DFT results

Compound, Symmetry, System, Method, Static ε_r
La6UO12, "R-3, #148", "+1.5% biaxial strain in the (0001) plane, other dimensions held", PBEsol, 19.8